Sr₂BaAsN [P4/mmm, no. 123]
functional: r2SCAN+rVV10
interband absorption edge: 1.17 eV
opaque-surface solar absorptance α_sol: 71 %
daylight transmission at 10 nm thickness: 53 %
hyperbolic bandwidth: 0.00 eV
average imaginary part of the interband relative permittivity (800–2500 nm): 1.0

WMoTeSeS2 [P3m1]
functional: r2SCAN+rVV10
interband absorption edge: 0.98 eV
opaque-surface solar absorptance α_sol: 60 %
daylight transmission at 10 nm thickness: 30 %
hyperbolic bandwidth: 0.00 eV
average imaginary part of the interband relative permittivity (800–2500 nm): 1.4